{"compound": "rhombohedral TiVN2", "space_group": "R-3m, #166", "method": "r2SCAN meta-GGA", "density ρ [g/cc]": 5.68, "energy above the convex hull of competing phases [meV atom⁻¹]": 27, "cohesive energy per atom [eV atom⁻¹]": 6.35, "DOS(EF) [per eV per atom]": 0.12}